LDA predicts that AlCu (P-6m2) (ε<sub>biax</sub> = +2.4% in the (0001) plane) has a lattice constant a of 2.797 Å, a lattice constant c of 3.923 Å, a density of 5.658 g/cm³, a mean distance to the nearest neighbour of 2.540 Å, a shortest distance from Al to its first shell of neighbours of 2.540 Å and a longest distance from Al to its first shell of neighbours of 2.797 Å. As measured, unstrained AlCu (η, C2/m) has a density of 5.31 g/cm³.
PW91 gives chalcopyrite magnesium silicon diphosphide a shear modulus (Hill average) of 33.10 GPa, a Young's modulus (Hill average) of 85.74 GPa, an elastic constant C11 of 114.8 GPa, an elastic constant C12 of 49.42 GPa and an elastic constant C13 of 57.97 GPa.